Computed values

| crystal | space group | theory | result |
|---|---|---|---|
| monoclinic FKO2Se | Pc | r²SCAN | highest vibration at Γ, without the longitudinal shift 908 cm⁻¹; strongest Raman line between 120 and 400 cm⁻¹ 332 cm⁻¹; scattering efficiency of the strongest Raman line between 120 and 400 cm⁻¹ 277.1 10⁻⁹ per cm and steradian; scattering efficiency of all the Raman lines between 120 and 400 cm⁻¹, longitudinal ones aside 795.9 10⁻⁹ per cm and steradian; share of the strongest Raman line between 120 and 400 cm⁻¹ in the spectrum's area 22 % |
| tetragonal As2CaCr2 | I4/mmm | r²SCAN | highest vibration at Γ, without the longitudinal shift 261 cm⁻¹; lowest optical vibration 109 cm⁻¹; frequency of Ca in step with its own copies 119 cm⁻¹ |
| hexagonal ScSi6Th2 | P6/mmm | r²SCAN | highest vibration at Γ, without the longitudinal shift 456 cm⁻¹; lowest optical vibration 33 cm⁻¹; frequency of Sc in step with its own copies 117 cm⁻¹ |
| CsSrF3 | I4/mcm | r2SCAN+rVV10 | highest vibration at Γ, without the longitudinal shift 435 cm⁻¹; frequency of the strongest Raman line 63 cm⁻¹; scattering efficiency of the strongest Raman line above 50 cm⁻¹ 3.7 10⁻⁹ per cm and steradian; scattering efficiency of all the Raman lines above 50 cm⁻¹, longitudinal ones aside 11.7 10⁻⁹ per cm and steradian; share of the strongest Raman line in the area of all above 50 cm⁻¹, longitudinal ones aside 32 % |
| monoclinic FO3TiY | C2/m | r²SCAN | highest vibration at Γ, without the longitudinal shift 777 cm⁻¹; strongest Raman line between 120 and 400 cm⁻¹ 201 cm⁻¹; scattering efficiency of the strongest Raman line between 120 and 400 cm⁻¹ 393.8 10⁻⁹ per cm and steradian; scattering efficiency of all the Raman lines between 120 and 400 cm⁻¹, longitudinal ones aside 893.7 10⁻⁹ per cm and steradian; share of the strongest Raman line between 120 and 400 cm⁻¹ in the spectrum's area 29 % |
| L12 Al3Tm | - | r²SCAN | highest vibration at Γ, without the longitudinal shift 290 cm⁻¹; lowest optical vibration 186 cm⁻¹; root-mean-square frequency of the vibrations 216 cm⁻¹ |
| Rb2HfBr6 | I4/m | r2SCAN+rVV10 | highest vibration at Γ, without the longitudinal shift 210 cm⁻¹; strongest Raman line between 120 and 400 cm⁻¹ 210 cm⁻¹; scattering efficiency of the strongest Raman line between 120 and 400 cm⁻¹ 240.2 10⁻⁹ per cm and steradian; scattering efficiency of all the Raman lines between 120 and 400 cm⁻¹, longitudinal ones aside 240.7 10⁻⁹ per cm and steradian; share of the strongest Raman line between 120 and 400 cm⁻¹ in the area of all above 50 cm⁻¹, longitudinal ones aside 34 % |
| Ta2MoH2 | C2/m | r²SCAN | highest vibration at Γ, without the longitudinal shift 1498 cm⁻¹; lowest optical vibration 120 cm⁻¹; frequency of H in step with its own copies 1285 cm⁻¹ |
| tetragonal CaGeMg4Si2 | P4/mmm | r²SCAN | highest vibration at Γ, without the longitudinal shift 432 cm⁻¹; lowest optical vibration 78 cm⁻¹; frequency of Ca in step with its own copies 115 cm⁻¹ |
| hexagonal B2NaPd6Tl | P6/mmm | r²SCAN | highest vibration at Γ, without the longitudinal shift 590 cm⁻¹; lowest optical vibration 50 cm⁻¹; frequency of Na in step with its own copies 199 cm⁻¹ |
| β-Cl2Mg | - | r2SCAN+rVV10 | highest vibration at Γ, without the longitudinal shift 351 cm⁻¹; strongest Raman line between 120 and 400 cm⁻¹ 247 cm⁻¹; scattering efficiency of the strongest Raman line between 120 and 400 cm⁻¹ 98.8 10⁻⁹ per cm and steradian; scattering efficiency of all the Raman lines between 120 and 400 cm⁻¹, longitudinal ones aside 105.9 10⁻⁹ per cm and steradian; share of the strongest Raman line between 120 and 400 cm⁻¹ in the spectrum's area 93 % |
| tetragonal Li2RhSi2 | I41/amd | r²SCAN | highest vibration at Γ, without the longitudinal shift 532 cm⁻¹; lowest optical vibration 117 cm⁻¹; root-mean-square frequency of the vibrations 315 cm⁻¹ |
| Ca3Ni2BN4 | P-4m2 | r²SCAN | highest vibration at Γ, without the longitudinal shift 1744 cm⁻¹; lowest optical vibration 48 cm⁻¹; root-mean-square frequency of the vibrations 529 cm⁻¹ |
| tetragonal O4ThTi | I41/amd | r²SCAN | highest vibration at Γ, without the longitudinal shift 833 cm⁻¹; strongest Raman line between 120 and 400 cm⁻¹ 356 cm⁻¹; scattering efficiency of the strongest Raman line between 120 and 400 cm⁻¹ 253.3 10⁻⁹ per cm and steradian; scattering efficiency of all the Raman lines between 120 and 400 cm⁻¹, longitudinal ones aside 456.6 10⁻⁹ per cm and steradian; share of the strongest Raman line between 120 and 400 cm⁻¹ in the spectrum's area 29 % |
| tetragonal BaLi7Zn | P4/mmm | r²SCAN | highest vibration at Γ, without the longitudinal shift 361 cm⁻¹; lowest optical vibration -16 cm⁻¹ |
| rhombohedral CNTi2 | R-3m | r²SCAN | highest vibration at Γ, without the longitudinal shift 715 cm⁻¹; lowest optical vibration 220 cm⁻¹; root-mean-square frequency of the vibrations 437 cm⁻¹ |